{"formula": "Sc2HfN2", "sg": "R-3m", "xc": "PBEsol", "remark": "doubtful", "Drude plasma energy (in the basal plane) [eV]": 2.945, "resistivity times mean free path, ρλ (along c) [10⁻¹⁶ Ω m²]": 44.73}
{"formula": "Sn5Si", "sg": "P-62m", "xc": "PBEsol", "Drude plasma energy (in the basal plane) [eV]": 10.17, "resistivity times mean free path, ρλ (mean over directions) [10⁻¹⁶ Ω m²]": 6.665, "resistivity times mean free path, ρλ (in the basal plane) [10⁻¹⁶ Ω m²]": 6.766, "resistivity times mean free path, ρλ (along c) [10⁻¹⁶ Ω m²]": 6.470}
{"formula": "RhAl5", "sg": "P4/mmm", "xc": "PBEsol", "remark": "doubtful", "Drude plasma energy (in the basal plane) [eV]": 7.555}
{"formula": "Zr3Mo2", "sg": "R-3m", "case": "fixed Ti3Mo2 cell", "xc": "PBEsol", "remark": "doubtful", "Drude plasma energy (in the basal plane) [eV]": 6.009}